| Compound | Case | Functional | Remark | Result |
|---|---|---|---|---|
| amorphous SiO2 with 4.1 Si-CH3 per nm² | C atom (in C5H2F6O2; bonded to 3 F and C; one of 2 alike) of reacted hexafluoroacetylacetone (enol) (turned into C6H5F6O2 (with CH3 from the slab, on Si)), coverage 0.69 per nm² | PBEsol ΔSCF on r2SCAN+rVV10 geometries | not checked against measurements; one small patch, and a learned potential made the glass; other products may be lower | C 1s core-electron binding energy shift (ΔCEBE) relative to isolated Hhfac (C attached to 3 F and C, bonds to non-H atoms of 1.34, 1.34, 1.34 and 1.52 Å) -1.76 eV |
| 0.25 ML O(hcp)/Ru(0001)-(2×2) | C atom (bonded to 3 H and C; C-C 1.52 Å) of intact adsorbed SiMe3(NEt2), coverage 0.99 per nm² | r2SCAN ΔSCF on r2SCAN+rVV10 geometries | not checked against measurements; the hole is probably overscreened in this small cell | core-level C 1s binding-energy shift (relative to C bonded to 3 H and C in gaseous SiMe3(NEt2), after adding the adsorbate-free surface's work function) -0.07 eV; final-state (screening) part of the C 1s shift (relative to C bonded to 3 H and C in gaseous SiMe3(NEt2), after adding the adsorbate-free surface's work function) -1.22 eV |
| bare monoclinic HfO2(001) | C atom (in C2H5O; bonded to 2 H, O and C) of reacted EtOH (split into C2H5O (on Hf) and H (on O)), coverage 0.95 per nm² | HSE06 ΔSCF on r2SCAN+rVV10 geometries | not checked against measurements; the surface is metastable, as it has a lower form; other products may be lower | core-level C 1s binding-energy shift (relative to C bonded to 2 H, O and C in gaseous EtOH) -0.55 eV |